Within r²SCAN on HSE06 geometries, a Ga atom occupying a Zr lattice site (GaZr) in monoclinic zirconium dioxide [P2_1/c, #14] (charge 0, spin 1/2, about C1 symmetry, nucleus: Zr with 7 O at 2.05 to 2.29 Å, 2.29 Å from the atom with the most spin) (remark: a lower, rearranged state exists; the isotropic part is numerically unsure by about 3 MHz; the isotropic part lacks core polarization; in a test radical the isotropic part was over 25% off the all-electron value) is found to have a ⁹¹Zr Fermi contact term A_iso of 8.91 MHz.

the gas-phase protolysis Co(tmeda)Cl2 + H2O2 → Co(tmeda)(OOH)Cl + HCl (tmeda: tetramethylethylenediamine) was studied in ωB97X-D3(BJ), where its length of the first reactant's cobalt–chlorine bond undergoing reaction equals 2.21 Å, its Mayer bond order (MBO) of the reactive Co–Cl bond in the first reactant equals 0.85, its q(Co) (Hirshfeld, reactant 1) equals 0.26 e, its length of the reacting H–O bond in the second reactant equals 0.97 Å and its MBO of the reacting H–O bond in reactant 2 equals 0.98.

Within r²SCAN+rVV10 + harmonic transition-state theory on rescaled r²SCAN geometries and vibrations, Ar_i diffusion in Ta2N (ditantalum nitride) [P-31m, #162] (transport along [001], the axis of lowest mobility) (remark: not checked against measurements; the lowest interstitial has a host atom off its site, which may take a high barrier to reach; in the undisturbed crystal it would dissolve less, bind to vacancies more strongly and perhaps move faster; the small cell strains the saddle, raising its energy; most of the impurity would be trapped at vacancies, so a measured diffusivity would be lower) is found to have a log10 of the diffusion coefficient in m²/s at 100 °C of -26.1, a log10 of the diffusion coefficient in m²/s at 400 °C of -17.6, a log10 of the diffusion coefficient in m²/s at 800 °C of -13.6, an effective activation energy of diffusivity, −kB d(ln D)/d(1/T), at 400 °C of 1.41 eV and a log₁₀ of the diffusivity prefactor in m²/s at 400 °C of -7.0.

Within r²SCAN, an O atom (bonded to 3 In and 1 Zn; 3.55 Å from the defect) at an O vacancy (charge 0; the missing O was bonded to 1 In, 1 Ga and 2 Zn; nearest metals Zn at 1.8 Å, In at 1.9 Å, Zn at 1.9 Å, Ga at 2.5 Å and Zn at 3.4 Å) in amorphous In-Ga-Zn oxide (In:Ga:Zn = 1:1:2) (remark: such values missed their lab check; a learned potential made the glass; the sign means little, as η is near 1) is found to have an oxygen-17 quadrupolar coupling C_Q of -1.36 MHz and a ηQ of 0.91.

Within rev-vdW-DF2, the band of the symmetric Rh-O stretch of O bonded to three Rh (2 modes per cell) at the reacting site after the step O2 → O* + O* (O2 dissociates at its O-O bond) on bare Rh(111) (1.0 nm² cell) (remark: such values missed their lab check in r2SCAN+rVV10; the product may have lower forms) is found to have an intensity-weighted mean harmonic frequency of 527 cm-1.

Within harmonic transition-state theory on r²SCAN+rVV10//rev-vdW-DF2, dissociation of adsorbed SiHCl3 into adsorbed SiCl3 and adsorbed H on Ni-terminated δ-Ni2Si(100), axes ordered b < a < c, at a CO precoverage of 5.7 nm⁻² (surface cell area 1.05 nm²) (remark: the same calculation in rev-vdW-DF2 missed its lab check on clean surfaces' barriers; the layer rearranges into a higher form than its reference, and a lower one may exist; it may split as it lands; may be too fast, as any rise to the separated fragments isn't counted) is found to have a log₁₀ of the forward rate constant kf (s⁻¹) at 200 °C of 11.6, a log₁₀ of the forward rate constant kf (s⁻¹) at 300 °C of 11.9 and a log₁₀ of the forward rate constant kf (s⁻¹) at 400 °C of 12.2.

Within PBE0-D3(BJ)/SMD//B3LYP-D4, the nucleophilic cleavage by F⁻ of the Si–N bond in the Si(OH)3-NHSiH3 cluster model of Si3N4 in aqueous media (2 additional explicit water molecules, 1 M etchant, associative mechanism) (remark: this method missed its lab check; in ωB97M-V/SMD it lies below a neighboring minimum, so is no barrier from that side) is found to have a ΔG(TS3, H transfer) vs. separated reactants at 25 °C of 48.3 kJ/mol and a relative Gibbs energy of TS4 (Si-N bond breaking, 25 °C, separated reactants set to zero) of 39.5 kJ/mol.

One impact of a neutral 25 eV C atom on clean (-111) surface of monoclinic HfO2 (normal incidence, aimed 0.1 Å from the highest Hf atom, on a line passing 1.69 Å from O at the top and 0.10 Å from Hf 0.9 Å below the top, slab at 0 K, at the moment of greatest force on the projectile) was studied in RPBE on r²SCAN geometries (remark: not checked against measurements; one trajectory, not a mean), where its E_pot relative to the resting slab plus the isolated projectile equals 22.56 eV.

Within r²SCAN, a Zn atom (bonded to 5 O; to 4 O without the defect; 2.41 Å from the defect) at an O vacancy holding two H (charge +2; as one H on metal and a hydroxyl; the missing O was bonded to 4 Zn; nearest metals Zn at 1.8 Å, Zn at 1.9 Å, Zn at 2.1 Å, Zn at 2.4 Å and Zn at 3.4 Å) in amorphous oxide of Ga and Zn in the atomic ratio 1:2 (remark: not checked against measurements; a learned potential made the glass; without the cell's charged background, about 0.2 eV higher per unit of positive charge; with the core hole its sign may differ) is found to have an initial-state chemical shift of the Zn 1s binding energy from its mean in the defect-free film of 0.08 eV and a Zn 1s binding energy shift in the initial-state approximation, relative to the same atom without the defect of 0.24 eV.

Within PBE0-D3(BJ) on r²SCAN+rVV10 geometries, the reaction Te-O + NH3 → Te-NH2 + H-O of one molecule with one Te-O bond in TeO2 in non-crystalline form (single typical site: bond length 1.99 Å, Te under attack with 4 O neighbors, departing O with 2 Te neighbors and a bond angle of 126°) (remark: a learned potential made the glass; a higher saddle may lie on the way) is found to have a calculated E_LUMO − E_HOMO at Γ for the TS cell of 4.58 eV.

Within ωB97X-V, an intermediate of the gas-phase ligand exchange Mo(N(CH3)2)4 + AlH3 → MoH(N(CH3)2)3 + AlH2(N(CH3)2) (spin singlet, original and newly formed bonds coexisting) is found to have a length of the Mo–N bond that is cleaved in the reaction of 2.13 Å, a Mayer bond order of the reaction's scissile Mo–N bond of 0.56, a length of the Al–H bond that is cleaved in the reaction of 1.65 Å, a Mayer bond order of the reaction's scissile Al–H bond of 0.61, a distance between the Mo and H atoms that become bonded in the reaction of 1.96 Å and a bond order (Mayer) of the Mo–H bond formed on going from reactants to products of 0.30.

An O atom (bonded to 3 In and 1 Ga; 2.82 Å from the defect) at interstitial H (charge -1; as a hydroxyl; nearest metals In at 2.6 Å, In at 2.6 Å, Zn at 2.8 Å, In at 2.9 Å and Zn at 3.1 Å) in amorphous In-Ga-Zn oxide (In:Ga:Zn = 2:1:2) was studied in LAK on r²SCAN geometries (remark: such values missed their lab check; a learned potential made the glass; it may ionize in a larger cell; metals trap two of the electrons, and in HSE06 such forms are almost never as stable as charge +1), where its oxygen-17 quadrupolar coupling C_Q equals -2.57 MHz.

the transition state of the gas-phase silylation Pt(MeCp)(CH3)3 + SiHCl3 → Pt(SiCl3)(MeCp)(CH3)2 + CH4 (on the singlet surface) was studied in ωB97X-D3(BJ), where its d(Pt–C) of the breaking bond equals 2.16 Å, its breaking-bond Pt-C MBO equals 0.75, its d(H–Si) of the breaking bond equals 2.26 Å, its breaking-bond H-Si MBO equals 0.10, its Pt···Si separation in the nascent bond equals 2.26 Å and its Mayer bond order of the incipient Pt···Si bond equals 0.86.

an intermediate of the gas-phase ligand exchange Zr(CH3)2Cl2 + Al(CH3)3 → Zr(CH3)3Cl + Al(CH3)2Cl (singlet, with both the old and the new bonds) was studied in ωB97X-D3(BJ), where its distance between the Al and Cl atoms that become bonded in the reaction equals 2.28 Å and its bond order (Mayer) of the Al–Cl bond formed on going from reactants to products equals 0.65.

1L AlInS3 (α-In2Se3 prototype, bottom→top S-Al-S-In-S) (polar form = fourfold metal below, uniform switching path, fixed lattice constants) was studied in GGA-PBEsol (remark: not checked against measurements), where its switching barrier, polar → reversed form equals 161.12 meV per 5-atom cell and its switching barrier, reversed → polar form equals 46.90 meV per 5-atom cell.

Si-O bond breaking by H2O, with assistance from H3PO4, in the water-solvated Si(OH)3-OSi(OH)2F cluster model of SiO2 (3 additional explicit water molecules, 1 M etchant, associative mechanism) was studied in B3LYP-D4/C-PCM (remark: this method missed its lab check), where its Gibbs energy change at 25 °C on going from the structure at the foot of the ωB97M-V barrier to the one at its top equals 66.8 kJ/mol.

Within HSE06-D3(BJ) on r²SCAN+rVV10 geometries, one Kr atom on free-standing monolayer 1H-MoS2 with a hole of one ring (three Mo and three S columns) (remark: r2SCAN+rVV10 missed its lab check on the few such cases measured; the empty sheet may be in a higher spin state; an electronic state is unsure) is found to have a physisorption energy (negative if bound) of -0.410 eV.

Within r²SCAN, one impact of a neutral 50 eV Ar atom on freestanding monolayer h-BN (incident at 30° from the normal, on a line that passes 1.01 Å from N at the top and 0.24 Å from B at the top, slab at 0 K, at the moment of the greatest force on the projectile) (remark: not checked against measurements; one trajectory, not a mean) is found to have an E_pot relative to the resting slab plus the isolated projectile of 16.86 eV.

Ordered V-for-Ru substitution (1 per 16 Ru sites) in Ru (ruthenium) [P6_3/mmc, #194] (electrically neutral P-6m2 cell of Ru15V, tensile test along [0001], fully relaxed apart from the imposed strain) was studied in r²SCAN, where its stored elastic energy at 1% elongation equals 2.3 meV/atom, its stored elastic energy at 2.5% elongation equals 14.1 meV/atom, its stored elastic energy at 5% elongation equals 53.9 meV/atom, its stored elastic energy at 7.5% elongation equals 114.9 meV/atom, its stored elastic energy at 8.8% elongation equals 152.0 meV/atom and its stored elastic energy at 10% elongation equals 192.6 meV/atom.

Within HSE, Tc on Al's site in α-Al2O3 [R-3c] (charge 0, spin 1, about C1 symmetry, nucleus: O with 3 Al at 1.83 to 1.98 Å and 1 Tc at 2.00 Å, 2.0 Å from the atom with the most spin) is found to have a ¹⁷O principal hyperfine coupling constant (smallest in magnitude) of -2.21 MHz, a ¹⁷O principal hyperfine coupling constant (middle by magnitude) of -5.13 MHz, a ¹⁷O HFC principal value Aii (greatest in magnitude) of 5.62 MHz and a core correction A1c to the ¹⁷O Fermi-contact hyperfine coupling of 3.30 MHz.

the reaction Ir(C2H4)2(Cp)* → Ir(C2H4)2* + (Cp)* on Ir(111) precovered with 1.9 (Cp) per nm² (surface cell area 1.61 nm²) was studied in rev-vdW-DF2 (remark: this method missed its lab check on clean surfaces' barriers; the layer has a lower arrangement that the search missed; the path may rise further; any barrier to entering the layer is left out; only an estimate, as no saddle converged), where its apparent activation energy relative to the gas-phase reactant equals 0.02 eV.

A Cl atom (bonded to P) of intact adsorbed PCl3 on clean NiSi(010) (Pnma setting, b the shortest axis) (surface coverage 0.89 nm⁻²) was studied in r²SCAN on r²SCAN+rVV10 geometries (remark: the thin slab distorts; the surface is metastable, as it has a lower form; at best metastable, as a reacted form is lower), where its ground-state partial charge on Cl from Bader analysis equals -0.49 e, its atoms-in-molecules (AIM) charge on Cl with the core vacancy present and its charge counted equals 0.04 e and its adsorbate Bader electron gain in the core-hole state (overstates charge transfer) equals 0.77.

Within r²SCAN on HSE06 geometries, a Cu–N defect pair (CuZn–NO) in ZnO (zinc oxide) (charge -1, spin 1/2, about C3v symmetry, nucleus: N with 1 Cu at 1.87 Å and 3 Zn at 1.92 Å, part of the defect, 1.87 Å from the atom with the most spin) is found to have a ¹⁴N nuclear quadrupole coupling constant of 1.55 MHz and a spin density integrated over the atom's Voronoi cell of 0.234 electrons.

Within HSE06 ΔSCF on r²SCAN+rVV10 geometries, an In atom (in CH3In; bonded to C, and to Si and Ge of the surface) of reacted InMe3 (split into CH3In (on Ge and Si), CH3 (on Ge) and CH3 (on Si)) on p(2×2) asymmetric-dimer phase of clean Si0.5Ge0.5(100) (surface coverage 0.82 nm⁻²) (remark: its lab check passed, but had no case like this; one random arrangement of the alloy; its calibration, in a metal, may not carry over; other products may be lower) is found to have an EB(In 3d5/2) (adsorbate-free surface E_vac = 0, calibrated to one experimental line) of 449.36 eV.